Simulation summary

According to r²SCAN, C$_3$HfZr$_2$ [Immm] (remark: doubtful: it includes the strain energy of another functional's geometry) has a ΔH$_{mix}$ relative to ZrC (Fm$\bar{3}$m) and HfC (Fm$\bar{3}$m) of 4.215 meV atom⁻¹.